First-principles data

| Compound | Space group | Functional | Total magnetic moment per atom [μ_B/atom] |
|---|---|---|---|
| Ga6Cu2Co | I4/mmm, No. 139 | r2SCAN | 0.0 |